When AlGaInN₃ [P3m1] is calculated with PBE, the Debye temperature (elastic) is 545.6 K.
We ran PBE on Ga₃O₆Y [R3] and found that its Debye temperature (elastic) is 487.8 K.
When HfN₅Nb₂Zr₂ [Cm] is calculated with SevenNet-0 (machine-learned potential), the Debye temperature (elastic) is 469.9 K.
We ran PBEsol on Ge₂Si₂TiW [F222] and found that its Debye temperature (elastic) is 479.7 K.
We ran rigid-ion Morse (force field) on GeO₈Si₂Sn [Pmmm] and found that its Debye temperature (elastic) is 775.1 K.
We ran MACE-MPA-0 (machine-learned potential) on L12 Pd₃Pt [Pm3̄m] and found that its Debye temperature (elastic) is 270.6 K.
When L12 Fe₃Ni is calculated with PET-OMat-S (machine-learned potential), the Debye temperature (elastic) is 413.4 K.
We ran PET-OMat-S (machine-learned potential) on AlGa₃N₂P₂ [Cmm2] and found that its Debye temperature (elastic) is 512.3 K.
When As₃La₄N [Pm3̄m] is calculated with MACE-MPA-0 (machine-learned potential), the Debye temperature (elastic) is 300.0 K.
When Cl₅K₂Na₃ [I4/mmm] is calculated with r2SCAN, the Debye temperature (elastic) is 277.4 K.
We ran PET-OMat-S (machine-learned potential) on CGe₃Si₆ [Cm] and found that its Debye temperature (elastic) is 519.0 K.
We ran PBEsol on Li₂PSbZn₂ [P4̄m2] and found that its Debye temperature (elastic) is 365.5 K.